We ran AM05 on a neutral Sc-on-Ir antisite in Sc3Ir2NiSn3 (P31m) (27-atom cell) and found that its density of states within about 0.4 eV of the Fermi energy is 0.442 states/eV per atom.
When monoclinic BiIn₂Cu₂Co₂Sb (Pm, no. 6) is calculated with DFT (PBEsol), the density of states within about 0.4 eV of the Fermi energy is 0.598 states/eV per atom, the G_H is 43.68 GPa, the Young's modulus E in the Hill approximation is 115.8 GPa, the ω_max(Γ) of the simulation cell is 226.5 cm^-1, the formation energy referenced to the Pmn21 phases of CoCuInBi and CoCuInSb is 8.135 meV per atom and the Poisson's ratio from the Hill-averaged bulk and shear moduli is 0.326.
We ran DFT (PBEsol) on a neutral N interstitial in RuCo2NiAl4 (P4/mmm) (32-atom cell) and found that its density of states within about 0.4 eV of the Fermi energy is 0.453 states/eV per atom.
We ran r2SCAN meta-GGA on Zn substituting for Fe in L12 Ni3Fe (Pm-3m) (1 in 8) and found that its density of states within about 0.4 eV of the Fermi energy is 0.564 states/eV per atom, its spin polarisation of the electronic states near the Fermi level is -52.18 %, its net spin magnetization integrated over the cell is 38.18 μ_B and its largest local spin magnetic moment μ_spin is 3.203 μ_B.
When tetragonal Rh₂NiS₄ (I4₁/amd, no. 141) is calculated with DFT-LDA, the density of states within about 0.4 eV of the Fermi energy is 0.582 states/eV per atom.
We ran rVV10 on I substituting for S in 1T-tantalum disulphide (12.5% I doping) and found that its density of states within about 0.4 eV of the Fermi energy is 0.538 states/eV per atom.
When La2Ir4GaSi3 (P-4m2) is calculated with mBEEF, the density of states within about 0.4 eV of the Fermi energy is 0.532 states/eV per atom.
We ran BEEF-vdW on MgNbPd6 (P4/mmm) and found that its density of states within about 0.4 eV of the Fermi energy is 0.513 states/eV per atom.
When Sr2Pt4CuAl3 (P-4m2) is calculated with r²SCAN+rVV10+SOC, the density of states within about 0.4 eV of the Fermi energy is 0.430 states/eV per atom.
When Cd substituting for Mg in tetragonal Pt₉YMg₂ (P4/mmm, no. 123) (1/4 substitution) is calculated with AM05, the density of states within about 0.4 eV of the Fermi energy is 0.792 states/eV per atom.
We ran r2SCAN meta-GGA on hexagonal GaNb₂N (P6₃/mmc, no. 194) (remark: doubtful: it relaxed to a cell whose proportions differ from the given one's by over 8%) and found that its density of states within about 0.4 eV of the Fermi energy is 0.334 states/eV per atom.
We ran DFT (PBEsol) on neutral Cu on the Co site (11-fold site) in trigonal Al₃Cu₄PtCo₂ (P3m1, no. 156) (30-atom supercell) and found that its density of states within about 0.4 eV of the Fermi energy is 0.703 states/eV per atom, its spin polarisation of the electronic states near the Fermi level is -20.31 %, its net spin magnetization integrated over the cell is 2.111 μ_B and its largest local spin magnetic moment μ_spin is 0.895 μ_B.
We ran HSE06 hybrid DFT on Bi substituting for Mn in tau-manganese aluminum (P4/mmm, no. 123) (1/16 substitution) and found that its density of states within about 0.4 eV of the Fermi energy is 0.391 states/eV per atom, its spin polarisation of the electronic states near the Fermi level is -24.19 %, its net spin magnetization integrated over the cell is 56.31 μ_B and its largest local spin magnetic moment μ_spin is 4.167 μ_B.
When a neutral Zr-on-Sc antisite (site 2 of 3) in Sc5ZrP6 (C2/m) (36-atom cell) is calculated with r2SCAN meta-GGA, the density of states within about 0.4 eV of the Fermi energy is 0.221 states/eV per atom.
We ran DFT-LDA on Ir substituting for Sr in infinite-layer SrCuO2 (P4/mmm) (1 in 8) and found that its density of states within about 0.4 eV of the Fermi energy is 0.160 states/eV per atom.
We ran r2SCAN meta-GGA on Zn substituting for Mn in cubic FeMnAs (F-43m, no. 216) (1/8 substitution) (remark: doubtful) and found that its density of states within about 0.4 eV of the Fermi energy is 0.487 states/eV per atom, its spin polarisation of the electronic states near the Fermi level is 85.36 %, its net spin magnetization integrated over the cell is 11.04 μ_B and its largest local spin magnetic moment μ_spin is 3.678 μ_B.
When Pt substituting for Ni in TiCoNiCu (F-43m) (1 in 8) is calculated with DFT-LDA, the density of states within about 0.4 eV of the Fermi energy is 0.626 states/eV per atom.
When tetragonal In₂B₂PAs₃ (P-4m2, no. 115) is calculated with DFT-LDA, the density of states within about 0.4 eV of the Fermi energy is 0.085 states/eV per atom.
When monoclinic V₅Se₃S (Cm, no. 8) is calculated with HSE06 hybrid DFT, the density of states within about 0.4 eV of the Fermi energy is 0.455 states/eV per atom.
When Co substituting for Cr in trigonal MoTi₂CrN₄ (P3m1, no. 156) (1/4 substitution) is calculated with HSE06 hybrid DFT, the density of states within about 0.4 eV of the Fermi energy is 0.259 states/eV per atom, the spin polarisation of the electronic states near the Fermi level is 2.27 %, the net spin magnetization integrated over the cell is 8.229 μ_B and the largest local spin magnetic moment μ_spin is 2.277 μ_B.
We ran HSE06 hybrid DFT on Mg substituting for Zn (site 2 of 2) in rhombohedral AlZn₃Y₄ (R-3m, no. 166) (8.33% Mg doping) and found that its density of states within about 0.4 eV of the Fermi energy is 0.583 states/eV per atom.
When C substituting for N (site 2 of 2) in hexagonal ZnTi₄N₃ (P6₃/mmc, no. 194) (5.56% C doping) is calculated with N12, the density of states within about 0.4 eV of the Fermi energy is 0.498 states/eV per atom.
We ran HISS on a neutral La vacancy in LaAuSi (P63mc) (24-atom cell) and found that its density of states within about 0.4 eV of the Fermi energy is 0.407 states/eV per atom.
We ran r2SCAN meta-GGA on orthorhombic Ni₅PtFe₂ (Cmmm, no. 65) and found that its density of states within about 0.4 eV of the Fermi energy is 0.551 states/eV per atom, its spin polarisation of the electronic states near the Fermi level is -52.30 % and its largest local spin magnetic moment μ_spin is 3.364 μ_B.
When Ta2WTe6 (C2/m) is calculated with rev-vdW-DF2, the density of states within about 0.4 eV of the Fermi energy is 0.354 states/eV per atom.
When tetragonal Al₅NiTi (P4/mmm, no. 123) is calculated with DFT-LDA, the density of states within about 0.4 eV of the Fermi energy is 0.491 states/eV per atom.
When vanadium substituting for Zn (4-fold site) in hexagonal Mo₃Zn₂O₈ (P6₃mc, no. 186) (1/4 substitution) is calculated with DFT (PBEsol) (remark: doubtful: the moment doesn't fit the electron count, so bands are partly filled on this k-mesh), the density of states within about 0.4 eV of the Fermi energy is 0.251 states/eV per atom, the spin polarisation of the electronic states near the Fermi level is 30.36 %, the net spin magnetization integrated over the cell is 1.48 μ_B and the largest local spin magnetic moment μ_spin is 1.317 μ_B.
When Sb substituting for Si (site 3 of 3) in monoclinic Ta₃Ti₃Si₄ (C2, no. 5) (1/12 substitution) is calculated with r2SCAN meta-GGA, the density of states within about 0.4 eV of the Fermi energy is 0.349 states/eV per atom.
We ran HSE12s on hexagonal barium silicide (P6/mmm, no. 191) and found that its density of states within about 0.4 eV of the Fermi energy is 0.469 states/eV per atom.
We ran OFR2 on tetragonal Pt₇Mo (I4/mmm, no. 139) and found that its density of states within about 0.4 eV of the Fermi energy is 1.129 states/eV per atom.
We ran HSE06 hybrid DFT on S substituting for P in orthorhombic Ca₅SbP₂ (Fmmm, no. 69) (1/8 substitution) and found that its density of states within about 0.4 eV of the Fermi energy is 0.247 states/eV per atom.
When Pb substituting for Ge in cubic Ru₇Zr₄Ge₆ (Im-3m, no. 229) (1/12 substitution) is calculated with HISS, the density of states within about 0.4 eV of the Fermi energy is 0.116 states/eV per atom.